Crystal; Symmetry; System; Functional; Remark; Result
Zr2BN; Cmcm; Br_{i}; r²SCAN; with the framework broken; binding energy of an extra bromine atom to the host lattice -5.41 eV
Ta5Rh; C2/m; interstitial Br; r²SCAN; -; "binding energy of an extra bromine atom to the host lattice -5.54 eV; volume change on inserting one Br atom 26.0 Å^3; Br-induced change in net cell magnetic moment (one atom added) 0.00 μB"